{"compound": "alpha-aluminium oxide", "system": "Ag_i, charge +2, spin 1/2, about Ci symmetry, nucleus: Al with 6 O at 1.79 to 2.10 Å, 2.3 Å from the atom with the most spin, mean of 2 alike", "method": "HSE06", "quadrupole coupling eQVzz/h of ²⁷Al [MHz]": -1.02, "field-gradient asymmetry η": 0.42, "net spin on the atom (in its Voronoi cell) [electrons]": -0.006, "net s spin on the atom (in its PAW sphere) [electrons]": -0.001, "net p spin on the atom (in its PAW sphere) [electrons]": -0.002, "net d spin on the atom (in its PAW sphere) [electrons]": -0.001}
{"compound": "SiO2 on Si(110)", "system": "O atom (bonded to 2 Si at 1.61 to 1.63 Å with an angle of 160°; 3.5 Å from the defect's centre; 2.8 Å into the amorphous SiO2 from the interface) at a Si dangling bond (backed by two O and one Si) with added SH (charge 0; 2.1 Å into the amorphous SiO2 from the interface) in a stack", "method": "HSE06 ΔSCF", "remark": "atoms' shifts narrowly missed their lab check; one small model of the interface", "core-level O 1s binding-energy shift (relative to the same atom without the defect) [eV]": 0.19}
{"compound": "dissociation of adsorbed H2 into 2 H adatoms on Mo(321) with CO preadsorbed at 9.0 nm⁻²", "system": "supercell area of 1.11 nm²", "method": "rev-vdW-DF2", "remark": "the layer has a lower arrangement that the search missed; the search may have missed a lower arrangement of the layer", "H-H distance in the transition state (breaking bond) [Å]": 1.22, "magnitude of the transition state's imaginary frequency (rigid slab) [cm-1]": 815, "net Bader charge on the adsorbate in the transition state [e]": -0.32, "zero-point correction to the forward barrier [eV]": -0.10}
{"compound": "rock-salt magnesia", "system": "Tc_Mg, charge +1, spin 1, about D4h symmetry, nucleus: Mg with 6 O at 2.07 to 2.14 Å, 3.02 Å from the atom with the most spin, mean of 8 alike", "method": "DD-PBE0 on HSE06 geometries", "quadrupole coupling eQVzz/h of ²⁵Mg [MHz]": -1.39, "net spin on the atom (in its Voronoi cell) [electrons]": 0.001}